Simulation summary

## WTe2, sheet, -1.6% uniaxial strain in its plane, at right angles to a shortest lattice vector
GGA-PBEsol results
EA: 3.49 eV

## antimony trisulfide, two-dimensional crystal, uniaxially strained by +1.2% along a shortest lattice vector
GGA-PBE results
EA: 5.27 eV

## Bi$_3$SbTe$_6$, two-dimensional crystal
GGA-PBEsol results
EA: 4.40 eV

## bismuth sulfobromide, two-dimensional crystal, -1.5% in-plane biaxial strain
GGA-PBE results
EA: 4.77 eV

## SSeW, two-dimensional crystal
PBEsol+SOC results
remark: doubtful
EA: 3.42 eV

## GeSnSe4, sheet
r²SCAN results
EA: 5.48 eV

## SeSnTe, two-dimensional crystal, +2.4% in-plane biaxial strain
r²SCAN results
remark: doubtful
EA: 5.28 eV

## tin scandium telluride SnSc$_2$Te$_4$, two-dimensional crystal
GGA-PBEsol results
EA: 4.60 eV

## tin cadmium bismuth telluride SnCdBi$_4$Te$_8$, two-dimensional crystal
HSE06@PBE results
remark: doubtful
EA: 4.96 eV

## P$_2$STe$_2$, two-dimensional crystal
PBE+rVV10L results
EA: 3.87 eV

## tungsten molybdenum oxide WMoO$_6$, two-dimensional crystal, uniaxially strained by +2.4% along a shortest lattice vector
PW91 results
remark: doubtful
EA: 7.09 eV

## Sn3ZnO4, sheet, +3% biaxial strain in its plane
r²SCAN+rVV10 results
remark: doubtful
EA: 2.70 eV

## PPbS$_3$, two-dimensional crystal, at the lattice parameters of SnPS$_3$
optB86b-vdW results
EA: 4.11 eV

## CaHgCl4, sheet
GGA-PBE results
EA: 5.20 eV

## Br$_2$GeLa$_2$, two-dimensional crystal, +1.6% in-plane biaxial strain
TPSS results
EA: 4.20 eV

## indium monotelluride, two-dimensional crystal, +2% in-plane biaxial strain
GGA-PBEsol results
EA: 4.11 eV

## Zr2Sn2TeS3Se4, sheet
GGA-PBEsol results
remark: doubtful
EA: 5.74 eV

## chromium tribromide, two-dimensional crystal, +1% in-plane biaxial strain
HSE results
EA: 4.72 eV

## Sb2Se2Te, sheet, +3% biaxial strain in its plane
GGA-PBE results
remark: doubtful
EA: 5.28 eV

## Al$_2$SeTe, two-dimensional crystal
rev-vdW-DF2 results
remark: doubtful
EA: 3.97 eV

## tin monoxide, two-dimensional crystal
GGA-PBEsol results
EA: 2.47 eV

## SnCdS2, sheet, on the lattice of SnCdSe2
GGA-PBE results
remark: doubtful
EA: 4.15 eV

## lead(II) oxide, two-dimensional crystal
r²SCAN+rVV10+SOC results
EA: 1.88 eV

## Ga$_6$SSe$_2$Te$_3$, two-dimensional crystal, +1% in-plane biaxial strain
GGA-PBE results
remark: doubtful
EA: 4.19 eV